1. elementary step CH3CH2I* → C2H5* + I* on CO-covered Rh(111) with 9.9 preadsorbed CO per nm², simulation cell of 1.01 nm² in the surface plane: optB88-vdW//rev-vdW-DF2 (remark: the same calculation in rev-vdW-DF2 missed its lab check on clean surfaces' barriers) activation barrier from the adsorbed reactant 0.93 eV, reverse activation barrier from the separately adsorbed products 1.03 eV, energy of the transition state less that on the clean surface, both relative to the gas 0.92 eV
2. amorphous In-Ga-Zn-O (In:Ga:Zn = 1:2:1), Ga atom (with a share of the trapped electrons; neighbours O at 1.91, 1.91 and 1.95 Å; nearest metal Ga at 2.48 Å; 1.52 Å from the defect) at an O vacancy (charge 0; the missing O was bonded to 1 In and 2 Ga; nearest metals Ga at 1.5 Å, Ga at 1.8 Å, In at 2.9 Å, In at 2.9 Å and Zn at 3.2 Å): r2SCAN (remark: not checked against measurements; a learned potential made the glass; with the core hole its sign may differ) initial-state Ga 1s binding-energy shift (relative to its element's mean in the defect-free film) 0.00 eV, initial-state Ga 1s binding-energy shift (relative to the same atom without the defect) 0.09 eV
3. tetragonal rutile SnO2, tin-site gallium (Ga_Sn), +1 charge state, 1 × 10²⁰ defects per cm³, excluding scattering by free carriers, isotropic average: r2SCAN + T-matrix and Boltzmann transport (remark: this method missed its lab check on dopants that give free carriers) lattice thermal conductivity at 300 K (with only the defect's mass change) 44.0 W/(m K)
4. WC (tungsten carbide) [P-6m2, hexagonal], Cd dissolved, rich limits from the elemental reference phases or the onset of spontaneous vacancy formation, neglecting secondary compound phases: r2SCAN (remark: not checked against measurements) equilibrium activation energy of diffusion as an interstitial, from its most stable site (W-rich) 10.14 eV, equilibrium activation energy of diffusion as an interstitial, from its most stable site (C-rich) 10.60 eV
5. cubic La2O3 [Ia-3, cubic], interstitial copper (Cu_i): r2SCAN (remark: this charge state isn't settled) distance from the Cu atom to its nearest neighbour, O (charge -2) 2.74 Å
6. Aurivillius-phase SrBi2Ta2O9 [Cmc2_1, orthorhombic], bismuth-site ruthenium (Ru_Bi): r2SCAN distance from the Ru atom to its nearest neighbour, O (charge +5) 1.68 Å, displacement of the Ru atom from the lattice site (charge +5) 0.65 Å, distance from the Ru atom to its nearest neighbour, O (charge +4) 1.67 Å, displacement of the Ru atom from the lattice site (charge +4) 0.63 Å, distance from the Ru atom to its nearest neighbour, O (charge +2) 1.82 Å, displacement of the Ru atom from the lattice site (charge +2) 0.53 Å
7. amorphous In-Ga-Zn-O (In:Ga:Zn = 2:3:1), O atom (bonded to 1 In and 2 Ga; 3.92 Å from the defect) at an O vacancy with one H 2.9 Å away (charge -1; as H on metal; the missing O was bonded to 2 In and 2 Ga; the metals nearest to the vacant site are Zn at 0.9 Å, In at 2.2 Å, In at 2.4 Å, Ga at 2.6 Å and Zn at 3.4 Å): LAK on r2SCAN geometries (remark: such values missed their lab check; a learned potential made the glass; metals trap two of the electrons, and in HSE06 such forms are almost never as stable as charge +1) quadrupole coupling C_Q of ¹⁷O 4.25 MHz
8. SiO2(101) surface (α-cristobalite) bearing 4.9 OH/nm² as single silanols, reaction O-AlEt2* + OH → O-AlEt(OH)* + Et (ligand's substitution by a radical; following O-H* + AlEt3 → O-AlEt2* + C2H6; the grafted Al is bonded to one O and one OH of the surface), 1.63 nm² slab cell: RPBE//r2SCAN+rVV10 (remark: not checked against measurements) transition-state energy (relative to the separated reactants) -2.47 eV, reverse barrier (from the adsorbed products) 0.00 eV, overall barrier (largest rise from any state to a later one, desorption included) 0.18 eV
9. β-Si3N4(0001) surface terminated with 6.0 NH2 and 6.0 NH per nm², band of the Mo-N stretch of N bonded to Mo and Si (mixed with the twist of NH2 bonded to two Si; Si-N stretch of N bonded to Mo and Si; one mode per cell) at the reacting site after the step N-H* + MoCl5 → N-MoCl4* + HCl, lateral cell size 1.5 nm²: PBEsol (remark: not checked against measurements; other bonds also changed, which the equation doesn't show; the product may have lower forms) infrared intensity (per cell, field normal to the surface) 140 km/mol
10. titanium segregated at the Ir(111)∥TiN(001) coincidence interface, 1.02 nm² of interface per solute atom, surface cell ratio 16:11, relative rotation 4.3°, residual TiN strain 3.6% / 0.3%: PBEsol (remark: not checked against measurements; an idealized interface, with no sites tried inside the TiN) segregation energy from a substitutional site in bulk Ir (negative if bound) (most stable site) -0.25 eV
11. bare (10-10) face of AlN, C atom (in C4H12N2Sn; bonded to 3 H and N; C-N 1.47 Å; one of 2 alike) of reacted Sn(NMe2)4 (split into C4H12N2Sn (on Al and N), C2H6N (on Al and N) and C2H6N (on Al)), coverage = 0.59/nm2: r2SCAN ΔSCF on r2SCAN+rVV10 geometries (remark: not checked against measurements; other products may be lower) core-level C 1s binding-energy shift (relative to C bonded to 3 H and N in gaseous Sn(NMe2)4) -0.67 eV, initial-state part of the C 1s shift (relative to C bonded to 3 H and N in gaseous Sn(NMe2)4) 0.52 eV, final-state (screening) part of the C 1s shift (relative to C bonded to 3 H and N in gaseous Sn(NMe2)4) -1.19 eV
12. ZrSiO4 (amorphous), one Kr atom, guest in the most stable position of one cell, its centre 2.75 Å from the nearest atom of the empty glass, nearest guest–host pair Kr–O at 2.93 Å: rev-vdW-DF2 on r2SCAN+rVV10 geometries (remark: not checked against measurements; a learned potential made the glass) solution energy (from the free gas, negative if bound) 0.10 eV